First-principles data

gaseous CoF(CO)⁺, quartet, cation of: carbonylfluorocobalt
functional: ωB97X-D3(BJ)
Co-F distance: 1.697 Å
Co-C distance: 2.092 Å
C-Co-F angle: 180 degrees

gaseous CoF2(OH)⁻, quartet, anion of: difluoro(hydroxo)cobalt
functional: ωB97X-D3(BJ)
Co-F distance (center to ligand): 1.864 Å
Co-O distance: 1.864 Å
F-Co-F angle: 114 degrees
smallest F-Co-O angle: 118 degrees
largest F-Co-O angle: 128 degrees